At the PBE0-D3(BJ)//ωB97X-D3(BJ) level, the reactant complex of the gas-phase ligand exchange Al(CH3)2Cl + Al(CH3)2Cl → Al(CH3)Cl2 + Al(CH3)3 (singlet state) (remark: not checked against measurements) shows a ΔH(298 K) relative to separated reactants of -132.4 kJ/mol.

According to DFT-r2SCAN, the (101) twin boundary in MnP-type NiSi with interstitial N (most favorable segregation site, 1 solute per 1.01 nm²) has a distance between the nitrogen solute and its closest silicon neighbor of 1.77 Å, a distance between the nitrogen solute and its closest nickel neighbor of 1.94 Å, a net Bader charge of the N solute of -2.31 e and a Voronoi polyhedral volume of the N solute atom of 9.3 Å^3.

According to rev-vdW-DF2, a pair of In₂S₃ monolayers isostructural with α-In₂Se₃ and stacked fourfold side to fourfold side as AcBbA (lower) and BcCaB (upper) (site order: bottom to top, uppercase = anion) (remark: not checked against measurements; a layer's own planes slip at some shifts, so it may keep its form only by symmetry) has an energy of the valence band top measured from the vacuum level above of -7.177 eV and an energy of the conduction band bottom with the top-side vacuum level set to zero of -6.280 eV.

According to rev-vdW-DF2//r2SCAN+rVV10, (benzene)(1,3-cyclohexadiene)ruthenium adsorbed on clean molybdenum (110) surface (A = 1.12 nm² per cell) (remark: this method missed its lab check on desorption; crowded by its periodic images; the adsorbed molecule has a nearly broken bond) has a molecular adsorption energy, E(surface + molecule) − E(surface) − E(molecule) of -4.70 eV.

At the B2GP-PLYP-D3(BJ)//ωB97X-D3(BJ) level, dissociative electron attachment to gas-phase ClO₂F yielding O⁻ and ClOF (remark: not checked against measurements) shows a thermochemical threshold at 0 K of 1.58 eV.

According to r2SCAN on HSE06 geometries, the N–vacancy complex (N_O–V_Al) in α-Al₂O₃ (No. 167) (charge -3, spin 1/2, about C1 symmetry, nucleus: N with 3 Al at 1.82 to 1.89 Å, part of the defect and with the most spin) has a ¹⁴N NQCC of 6.14 MHz and a local spin population from Voronoi analysis of 0.865 electrons.

At the rev-vdW-DF2//r2SCAN+rVV10 level, AlMe2(OiPr) adsorbed on a free monolayer of MoS2 (coverage 0.72 per nm², intact) (remark: not checked against measurements; counts from the monomer, though the vapour can be largely dimers) shows an E_slab+ads − E_slab − E_ads,free of -0.64 eV.

At the optB88-vdW//rev-vdW-DF2 level, the reaction TiCpCl3* → TiCl3* + (Cp)* on Al-terminated Al3Ti(110) (remark: the same calculation in rev-vdW-DF2 missed its lab check; only an estimate, as no saddle converged) shows a transition-state energy relative to the adsorbed reactant of 0.67 eV and an apparent activation barrier, referenced to the gas-phase reactant of -0.40 eV.